formula & symmetry & system & method & remark & E$_{form}$ [eV] \\
\hline
AlNaSi & P4/nmm, No. 129 & neutral aluminum-on-silicon antisite defect, 24-atom host supercell, chemical potentials taken from the elemental phases & PET-OMAD-S (machine-learned potential) & - & 0.84 \\
Ag$_{4}$BaCa$_{2}$La & R$\bar{3}$m, No. 166 & neutral lanthanum-on-silver antisite defect (next to 6 Ag, 3 Ba, 4 Ca and 1 La), 32-atom host supercell, chemical potentials taken from the elemental phases & DFT (PBEsol) & - & 1.59 \\
B$_{5}$N$_{3}$P$_{2}$ & Imm2, No. 44 & neutral boron-on-phosphorus antisite defect, 70-atom host supercell, chemical potentials taken from the elemental phases & WC & doubtful: it includes the strain energy of another functional's geometry & 0.55 \\
NiPt$_{6}$W & P4/mmm, No. 123 & neutral hydrogen interstitial, 32-atom host supercell, chemical potentials taken from the elemental phases & DFT (r2SCAN) & - & 0.53 \\